{"formula": "Mo2Ti", "case": "(110)-oriented film, ~11 Å thick, outermost Ti replaced by Al", "xc": "PBEsol", "DOS within ~0.2 eV of EF [states/eV per atom]": 0.903}